Computed values

r²SCAN, with half a hole predicts that tetragonal ZrSiO4 (zirconium silicate) [I4_1/amd] (element: Si, hole: half) has a Si K-edge energy at the first inflection point in the half-core-hole approximation of 1844.1 eV, a Si K-edge first peak position (half core hole) of 1848.9 eV, an absorption cross section at the first peak of the Si K edge (half core hole) of 0.330 Mb and an energy of the strongest Si K-edge peak with a half core hole of 1848.9 eV. r²SCAN, with half a hole predicts that orthorhombic Si2ON2 (disilicon dinitride oxide) [Cmc2_1] (element: Si, hole: half) has a Si K-edge energy at the first inflection point in the half-core-hole approximation of 1845.7 eV, a Si K-edge first peak position (half core hole) of 1846.3 eV, an absorption cross section at the first peak of the Si K edge (half core hole) of 0.431 Mb and an energy of the strongest Si K-edge peak with a half core hole of 1846.3 eV.